Within r2SCAN+rVV10, the band of the bend of GeH bonded to three Ge (4 modes per cell) at the reacting site after the step PH3(g) → PH2* + H* (at two bonded surface atoms (bare Ge and bare Ge)) on H-terminated Ge(110) (apart from the reaction site) (lateral cell size 1.4 nm²) (remark: not checked against measurements; this method's intensities are noisy on Si and Ge, and weak ones by twofold or more; the product may have lower forms) is found to have an infrared intensity (per cell, field normal to the surface) of 1.9 km/mol.

Within rev-vdW-DF2, CH$_3$CO on Ni(111) is found to have a net Bader charge on the adsorbate of -0.39 e, a work function change on adsorption (one adsorbate per 0.85 nm²) of -0.41 eV and a highest harmonic wavenumber of the adsorbate of 3013 cm-1.

gaseous C2F5Br⁻ (doublet, anion of: bromopentafluoroethane) was studied in ωB97X-D3(BJ), where its shortest C-F bond length equals 1.338 Å, its longest C-F bond length equals 1.370 Å, its C-C distance equals 1.516 Å and its C-Br bond length equals 2.693 Å.

Within LAK, oxygen vacancy in Pt(111)/a-Al$_2$O$_3$/Pt(111) stack (9.0 angstrom from the electrode's outer atomic plane at interface no. 2, inside non-crystalline Al$_2$O$_3$, bonding partners 3 Al, 9.9×10¹³ per square centimetre) (remark: one site in one model; the charge is unsure; run without spin) is found to have a charge state at the electrode's Fermi level of 2 e.